Simulation summary

With r²SCAN, we obtain for rocksalt GaAs (#225) a bulk modulus B0 of 85 GPa. As measured, GaAs (F-43m) has a bulk modulus of 75.5 GPa (300 K, adiabatic).

Calculations on W2GeSi (P-6m2) with revPBE yield a mean atomic volume of 15.8 Å³/atom.

With PET-MAD-S 1.6 (machine-learned potential), we obtain for MoW2 (#164) ((0001) biaxial strain, ε = -1.5%) (remark: without LO-TO splitting) a highest-frequency Γ mode without LO–TO splitting of 212 cm-1.

Calculations on ordered Hf0.5Zr0.25Ti0.25O2 (#160) with r²SCAN yield a calculated minimum direct energy gap of 2.406 eV.

With GGA-PBEsol, we obtain for RuTiBa2O6 (#123) ((001) biaxial strain, ε = -3%) a DOS within ~0.2 eV of EF of 0.332 states/eV per atom, a maximum spin magnetic moment on a single atom of 0.001 μB and a half-trace of the in-plane stress tensor (compression negative) of -13.37 GPa.

With HSEsol, we obtain for ZrGeO4 (#65) a calculated minimum direct energy gap of 2.838 eV.

Calculations on Pt3Cr2P2 (#15) with GGA-PBE yield an a-axis length of 11.08 Å, a unit cell dimension b of 5.416 Å, a lattice parameter c of 7.218 Å and an interaxial angle β in the conventional cell of 99.10 °.

Calculations on ZrVS4 (Pc) (spins ferromagnetic) with GGA-PBEsol yield an E_form of -1.07 eV/atom.

With PW91, we obtain for ZnSnTe2 (#187) an electron band mass of 0.13 m0.

Calculations on InAl2N3 (Cm) (+2.4% biaxial strain in the (010) plane, other dimensions held) with GGA-PBE yield a strain energy per atom of 16.54 meV/atom and a half-trace of the in-plane stress tensor (compression negative) of 8.771 GPa.

With r²SCAN, we obtain for CrCoSeTe (P3m1) a total magnetic moment per atom of 1.25 μB/atom.

Calculations on rock-salt AlSb (Fm-3m) with LDA yield an E_form of -0.01 eV/atom. In the lab, AlSb (F-43m) shows a formation enthalpy of -0.26 eV/atom.

With MACE-MPA-0 (machine-learned potential), we obtain for ordered HgSe0.8Te0.2 (#119) (-2% [001] uniaxial strain) a mean atomic volume of 32.1 Å³/atom.

Calculations on HgNa2I4 (#82) with GGA-PBE yield a mean atomic volume of 46.8 Å³/atom.

Calculations on Ga2CS (#160) (+2% [0001] uniaxial strain) with GGA-PBE yield an electron band mass of 0.34 m0.

Calculations on AsAl2BN4 (#8) (under 6 GPa pressure) with GGA-PBEsol yield a mean atomic volume of 9.2 Å³/atom.

With TPSS, we obtain for Zr2CO (P63/mmc) a DOS within ~0.2 eV of EF of 0.254 states/eV per atom.

Calculations on NbTi3O8 (P2/m) (-1% biaxial strain in the (010) plane) with SevenNet-l3i5 (machine-learned potential) yield a strain energy per atom of 2.264 meV/atom and a half-trace of the in-plane stress tensor (compression negative) of -3.295 GPa.

Calculations on NiCoFe2 (#10) with LDA yield a total magnetic moment per atom of 1.78 μB/atom.

With GW (G0W0 from PBE), we obtain for fluorite PbF2 a calculated band gap of 6.26 eV. Experimentally, it has a band gap of 5.0 eV (cubic).

Calculations on Cu2Pd (#164) with PW91 yield a DOS within ~0.2 eV of EF of 0.408 states/eV per atom and an average vF of 7.247 10⁵ m/s.

Calculations on WHf2C3 (#139) with WC yield an E_form of -0.67 eV/atom.

With GGA-PBE, we obtain for NiPtSi2 (#11) (ordered, space group Pm, 50% unlike pairs) a DOS within ~0.4 eV of EF of 0.321 states/eV per atom and an energy relative to the ordered Pmc21 structure of -5.395 meV/atom.

With SevenNet-0+D3(BJ) (machine-learned potential), we obtain for ordered Al2Sn0.5Si0.5O5 (#38) a mean atomic volume of 10.2 Å³/atom.